* YLuGa2Te6 (No. 8): DD-RSH-CAM calculated bandgap 1.33 eV
* TaFeIr2 (No. 119): r2SCAN (remark: not the ground state) volume 14.6 Å³/atom
* HfTaB4 (No. 71): rev-vdW-DF2 volume 9.4 Å³/atom
* LaCuO3 (No. 167), under uniaxial strain of -1.2% in the [11-20] direction: WC N(E) within ~0.2 eV of E_F 0.275 states/eV per atom, strain energy 0.303 meV per atom, uniaxial normal stress (compression negative) -0.939 GPa